Calculated properties

4H-SiC in P63mc, interstitial C next to interstitial C, 4H polytype, charge +1, spin 1/2, about Cs symmetry, nucleus: C with 2 C at 1.32 to 1.39 Å and 1 Si at 1.78 Å, part of the defect and with the most spin; r2SCAN on HSE06 geometries (remark: in a test radical the isotropic part was over 25% off the all-electron value); isotropic HFCC for ¹³C 19.8 MHz; ¹³C anisotropic hyperfine parameter b (A∥ = a + 2b) 25.4 MHz
diffusion of the Al self-interstitial along the (101)[010] symmetric tilt grain boundary in θ-CuAl2; r²SCAN (remark: not checked against measurements; the defect's lowest form includes an antisite, and might come apart; a lower structure of the clean boundary exists); segregation energy of the defect from the CuAl$_{2}$ lattice interior (negative = trapped at the boundary) -0.77 eV
surface-bound N(CH$_{3}$)$_{2}$ on silicon-terminated CoSi$_{2}$(111); r2SCAN+rVV10//rev-vdW-DF2 (remark: the same calculation in rev-vdW-DF2 missed its lab check); E$_{f}$ [CH$_{4}$(g)/NH$_{3}$(g)/H$_{2}$(g) reference] 1.00 eV
ferroelectric Pca2_1 Hf$_{0.5}$Zr$_{0.5}$O$_{2}$(111) film sandwiched between Ru(0001) electrodes under short-circuit conditions, 6 cation planes thick, ordered alloy, hcp Ru strained to fit the film, abrupt single-domain model, polarization counted from cubic fluorite, with Y in place of all the outermost cations and 1/2 O removed for each outermost cation at its top interface, polarized away from the top interface, planes counted from the interface that the polarization points away from; r2SCAN+rVV10 (remark: not checked against measurements); Fermi-level density of states of cation layer 1 0.067 per eV per cation; Fermi-level density of states of cation layer 2 0.0020 per eV per cation; Fermi-level density of states of cation layer 3 9.8e-05 per eV per cation; Fermi-level density of states of cation layer 4 0.00029 per eV per cation; Fermi-level density of states of cation layer 5 0.0056 per eV per cation; Fermi-level density of states of cation layer 6 0.11 per eV per cation
polar Pca2₁ phase of HfO$_{2}$ with 12.5 cat.% Ga and 12.5 cat.% Ta, unstressed, one Hf$_{24}$Ga$_{4}$Ta$_{4}$O$_{64}$ SQS, uniform polarization inversion, polar → tetragonal → reversed polar; r2SCAN+rVV10 (remark: the tetragonal structure is distorted); volume per cation site (TS) 33.11 Å3; computed band gap (at the transition state) 4.29 eV
OH-terminated α-cristobalite SiO$_{2}$(101) (4.9 single silanols/nm²), etch step (*O)3Si(OH) + HF(g) → (*O)2SiF(OH) + *OH (HF breaking the Si-O back bond), 1.63 nm² supercell; transition-state theory on HSE06-D3(BJ)//r2SCAN+rVV10 (remark: r2SCAN+rVV10 missed its lab check on barriers; a higher saddle may lie on the way); lg(r/s⁻¹) per free surface site at 250 °C, starting from the gas at a pressure of 1 Torr -5.1; lg(r/s⁻¹) per free surface site at 600 °C, starting from the gas at a pressure of 1 Torr -2.2; log10 k (k in s⁻¹) at 25 °C, starting from the adsorbed state -10.8; log10 k (k in s⁻¹) at 250 °C, starting from the adsorbed state -0.8; log10 k (k in s⁻¹) at 600 °C, starting from the adsorbed state 4.5
otherwise H-covered Ge(110), loss peak (mostly the symmetric Ge-H stretch of GeH3 bonded to Ge) in the infrared difference spectrum (after less before, reacting groups only, field normal to the surface, 20 cm-1 line width) of the step GeH3* → GeH* + H2(g) (at two bonded surface atoms (Ge-GeH3 and Ge-H)), 1.4 nm² cell; r2SCAN+rVV10 (remark: the product may have lower forms); vibrational frequency in the harmonic approximation 2113 cm^-1
model ruthenium native oxide, disordered RuO$_{2}$ on Ru(0001), OH density 3.8 per nm², tricarbonyl(trimethylenemethane)ruthenium adsorbed on a full inhibitor layer of (dimethylamino)trimethylsilane (bound by SiMe3(NMe2) + H* → SiC3H9* + C2H7N; 2.5 per nm²), 10 Pa gas pressure, 1.57 nm² cell; transition-state theory on r2SCAN+rVV10 (remark: not checked against measurements; one patch of a glass that a learned potential made; with estimated vibrations); log10 of the equilibrium fractional coverage by the intact molecule at 250 °C, ignoring reactions -9.3
bare Ru(0001), tricarbonyl(1,3-cyclohexadiene)ruthenium adsorbed on a full inhibitor layer of aniline (bound by aniline → C6H6N* + ½ H2; 1.9 per nm²), less one molecule per cell,, 1.57 nm² cell; rev-vdW-DF2//r2SCAN+rVV10 (remark: not checked against measurements); adsorption energy for molecular (undissociated) adsorption, negative if favorable -3.84 eV
gaseous SiEtCl3, name: trichloro(ethyl)silane; binary-encounter-Bethe (BEB) theory on Hartree-Fock orbitals with an ωB97M-V threshold (remark: not checked against measurements); electron-impact ionization rate constant (Maxwellian EEDF, T$_{e}$ = 2 eV) 1.9e-16 m³/s; electron-impact ionization rate constant (Maxwellian EEDF, T$_{e}$ = 3 eV) 2.2e-15 m³/s; electron-impact ionization rate constant (Maxwellian EEDF, T$_{e}$ = 5 eV) 1.8e-14 m³/s; electron-impact ionization rate constant (Maxwellian EEDF, T$_{e}$ = 10 eV) 1.1e-13 m³/s
gas-phase protolysis WH2Cp2 + CH3OH → WH2(CH3O)Cp + CpH; ωB97X-D3(BJ); W-O bond length in the first product (bond formed by the reaction) 1.83 Å; Mayer bond index for the W-O bond formed in the first product 1.17; net atomic charge of W in the first product by Hirshfeld partitioning 0.31 e; length of the newly formed H–C bond in the second product 1.11 Å; BO_Mayer(H–C) of the new bond in product 2 0.92
pristine (100) surface of TiN, reaction [C5H7O2]* + Mo(C6H6)2 → [C5H7O2]Mo(C6H6)* + C6H6 at a full inhibitor layer of acetylacetone (enol) (bound by Hacac → C5H7O2* + ½ H2; 3.4 per nm²), less one molecule per cell,, 10 Pa gas pressure, 1.78 nm² cell; transition-state theory on r2SCAN+rVV10 (remark: not checked against measurements; from a constrained structure, not a true saddle; its electronic state is in doubt; the top may be a constrained point on the way into the layer; with estimated vibrations); k$_{B}$ T² d ln k/dT for the reaction from the adsorbed state at 250 °C 1.64 eV; log10 of the first-order pre-exponential factor for reaction of the adsorbed species in s⁻¹ at 250 °C 12.7; log10 k$_{fwd}$ (k$_{fwd}$ in s⁻¹, adsorbed reactant) at 250 °C -3.1
wet-etch reaction in which aqueous HF$_{2}$⁻ breaks the Si-Si bond of silicon modeled as a SiH(SiH$_{3}$)$_{2}$-SiH$_{3}$ cluster, plus 3 explicit H2O, etchant conc. 1 M, proceeding associatively; ωB97M-V/C-PCM//B3LYP-D4 (remark: this method missed its lab check); Gibbs free energy barrier at 25 °C (largest rise from the reactants or any preceding minimum) 113.9 kJ/mol; log10 of the per-bond transition state theory rate in s⁻¹ at 25 °C in 1 M etchant -7.2
dissociation of adsorbed CH$_{3}$C(CH$_{2}$)N into adsorbed CH$_{3}$C(CH)N and H on the Co/Si-terminated CoSi(100) surface; r2SCAN+rVV10//rev-vdW-DF2 (remark: not checked against measurements; the energy of spin polarization is rev-vdW-DF2's; the slab's lower magnetic state isn't used); reaction energy with each species adsorbed separately 0.07 eV
coincidence interface of Al3Sc(111) with N-terminated wurtzite AlN(000-1), lattices matched 4:13 by surface cells, in-plane rotation 13.9°, AlN lattice strained to fit by 3.2% and 3.2%; r2SCAN+rVV10 (remark: not checked against measurements; an idealized interface; a lower structure may exist); work of cleaving inside the Al$_{3}$Sc, leaving its interfacial layer attached 2.27 J m⁻²
amorphous In-Ga-Zn oxide (In:Ga:Zn = 1:1:2), O atom (bonded to 2 Ga and 2 Zn; 3.64 Å from the defect) at an O vacancy holding one H (charge -1; as H on metal; the missing O was bonded to 1 In and 2 Zn; nearest metals Zn at 1.6 Å, Zn at 1.9 Å, In at 2.0 Å, Zn at 3.0 Å and Zn at 3.1 Å); r²SCAN (remark: such values missed their lab check; a learned potential made the glass; it may ionize in a larger cell; metals trap two of the electrons, and in HSE06 such forms are almost never as stable as charge +1); ¹⁷O quadrupolar coupling constant C_Q 4.98 MHz; quadrupolar asymmetry 0.21